Calculated properties

| Compound | Space group | Case | Method | Remark | ΔE_sub [eV] |
|---|---|---|---|---|---|
| CuCNS | P63mc | Ca substituting for Cu, 1 in 8 | r2SCAN+rVV10 | - | -0.7 |
| Sb3 Se4 | R-3m, No. 166 | Br_Se defect (3-fold site), site fraction 1/16 | BEEF-vdW | - | 0.0 |
| beta-NaFeO2-type MgSiN2 | - | Na_Mg defect, site fraction 1/8 | GGA-PBEsol | - | 3.5 |
| Al5 Ni4 Ti1 | P4/mmm, No. 123 | Ag_Ni defect (site 2 of 2), site fraction 1/16 | r2SCAN+rVV10 | - | 1.8 |
| Al3 In2 Rh1 Y3 | P31m, No. 157 | Si_Al defect, site fraction 1/9 | GGA-PBEsol | - | 0.0 |
| Al3 Cu1 La3 Si2 | P31m, No. 157 | Ga_Si defect, site fraction 1/6 | GGA-PBEsol | - | 0.3 |
| Al6 Cu1 Pt1 | Pmmm, No. 47 | Si_Al defect (site 1 of 3), site fraction 1/24 | TM | - | 0.2 |
| S8 Ta1 W3 | Imm2, No. 44 | As_S defect (site 4 of 4), site fraction 1/16 | PET-OMat-S (machine-learned potential) | doubtful: it includes the strain energy of another functional's geometry | 2.1 |
| Ag1 In3 P2 Te2 | P-4m2, No. 115 | Ge_P defect, site fraction 1/8 | GGA-PBEsol | - | 0.8 |
| Hg1 S7 Te1 Zn7 | Pm, No. 6 | Ag_Zn defect (site 7 of 7), site fraction 1/14 | SevenNet-l3i5 (machine-learned potential) | - | 1.5 |
| L12 Ni3Sn | - | Lu_Sn defect, site fraction 1/8 | PET-OMAD-S (machine-learned potential) | - | 0.1 |
| famatinite Cu3SbS4 | - | Ge_S defect, site fraction 1/16 | r2SCAN-L | doubtful: it includes the strain energy of another functional's geometry | 1.4 |
| ilmenite CdSnO3 | R-3 | V substituting for Sn, 1 in 8 | GGA-PBEsol | - | -1.6 |
| Pd1 Tl1 Yb1 | P31m, No. 157 | Zn_Tl defect, site fraction 1/9 | GGA-PBEsol | - | 0.0 |
| Al2 Ga1 In3 N6 | R3, No. 146 | Si_Ga defect, site fraction 1/4 | MACE-MPA-0+D3(BJ) (machine-learned potential) | - | -1.2 |
| Ba3SiO5 | I4/mcm | Sr substituting for Ba (8-fold site), 1 in 12 | PBEsol+D3(BJ) | doubtful: it includes the strain energy of another functional's geometry | -0.2 |
| Ga4 O7 Sr1 | C2/c, No. 15 | Hg_Ga defect (site 1 of 2), site fraction 1/8 | HSE06 | doubtful: it includes the strain energy of another functional's geometry | 6.4 |
| Mg8SiGe3 | Pm-3m | Bi substituting for Ge, 1 in 6 | r²SCAN | - | 0.8 |
| GeSi7 | Pmma | Al substituting for Si (site 4 of 5), 1 in 28 | GGA-PBEsol | doubtful | 0.9 |
| Hf3 O8 Sn1 | P2, No. 3 | S_O defect (site 1 of 4), site fraction 1/16 | HSE06 | doubtful | 4.9 |
| As2 Se3 | C2/m, No. 12 | C_As defect (3-fold site), site fraction 1/12 | r²SCAN | doubtful: it includes the strain energy of another functional's geometry | 3.1 |
| Hf1 Se3 | P2_1/m, No. 11 | Nb_Se defect (site 1 of 3), site fraction 1/24 | rev-vdW-DF2 | doubtful: it includes the strain energy of another functional's geometry | -0.3 |
| Cu2 Se4 Si1 Zn1 | Pmn2_1, No. 31 | As_Si defect, site fraction 1/4 | GGA-PBEsol | doubtful | 1.6 |
| MgScPtAu | F-43m | Ag substituting for Au, 1 in 16 | HSE06 | - | 0.8 |
| As2 Ga2 In5 Sb5 | Cm, No. 8 | Mg_In defect (site 3 of 5), site fraction 1/15 | HSE06 | - | 0.3 |
| Ge5Si | P-1 | Al substituting for Ge (site 5 of 5), 1 in 20 | BEEF-vdW | - | 0.3 |
| Nb1 Pt9 Sc2 | P4/mmm, No. 123 | Ir_Pt defect (site 2 of 4), site fraction 1/18 | SOGGA11 | - | 0.8 |
| Ge1 O2 | Pnma, No. 62 | In_Ge defect, site fraction 1/8 | TPSS | doubtful: it includes the strain energy of another functional's geometry | 2.7 |
| LiNbO3-type LiTaO3 | - | Au_Ta defect, site fraction 1/14 | r2SCAN+D3(BJ)-ATM | - | 12.3 |
| AuAgC4N4 | P2/c | As substituting for N (site 2 of 2), 1 in 16 | r²SCAN | - | 2.1 |
| As3 In7 P3 Sb1 | Imm2, No. 44 | Te_P defect (site 2 of 3), site fraction 1/6 | r²SCAN | - | 0.7 |
| Cd7ZnTe8 | P3m1 | Cl substituting for Te (site 3 of 8), 1 in 24 | LDA | doubtful: it includes the strain energy of another functional's geometry | 0.1 |